Calculated properties

r²SCAN predicts that Ni2BeGe2 in P-3m1 has a density of 7.26 g/cm3, a decomposition energy ΔEd (compound minus competing phases) of 86 meV atom⁻¹, an energy of cohesion of 4.38 eV/atom and an electronic density of states at the Fermi level N(EF) of 0.22 per eV per atom.